SiH$_{3}$SiH$_{2}$ adsorbate on Si-terminated NbSi$_{2}$(10$\bar{1}$2) bearing 6.5 Br atoms nm⁻², slab area 1.53 × 10⁻¹⁴ cm² per cell; rev-vdW-DF2 (remark: the surface itself rearranges; the layer rearranges into a higher form than its reference, and a lower one may exist; an adsorbed state may be short-lived); nearest-neighbor distance from adsorbate Si to surface Si: 2.47 Å; shortest interfacial Si–Nb bond, adsorbate Si to surface Nb: 2.63 Å; shortest interfacial H–Nb bond, adsorbate H to surface Nb: 1.88 Å; longest Si–H bond in the adsorbed species: 1.78 Å; d_Si–Si of the adsorbed species: 2.37 Å
SiH$_{2}$CH$_{3}$* on Ni/Si-terminated NiSi(111) with 1.9 EtCp/nm², slab area 1.54 × 10⁻¹⁴ cm² per cell; rev-vdW-DF2; nearest-neighbor distance from adsorbate Si to surface Si: 2.36 Å; r(C–H) within the adsorbate: 1.10 Å; r(C–Si) within the adsorbate: 1.89 Å; r(Si–H) within the adsorbate: 1.50 Å